DFT results

formula	symmetry	case	method	result
HgNpSnCl6	P312	237Np Mössbauer spectrum	r²SCAN+rVV10	isomeric shift of Np referred to NpAl₂ -3 mm/s
NaTl₂CuF₈	P1̄	-	r²SCAN+U	worst-axis ρ0λ 329 ×10⁻¹⁶ Ω m²
Sr₂Cu₆Ge₂P₃	I4/mmm	-	r2SCAN meta-GGA	minimum Cu–P interatomic distance 2.42 Å; minimum Cu–Ge interatomic distance 2.44 Å; minimum Sr–P interatomic distance 3.15 Å
Mg₈PtBi₂	C2/m	-	r2SCAN meta-GGA	bismuth electric field gradient (Vzz) 11.7 ×10²¹ V/m²; Bi quadrupolar asymmetry parameter ηQ 0.38; Bi NQCC (absolute value) 120 MHz; maximum bismuth nuclear quadrupole resonance (NQR) frequency 19.7 MHz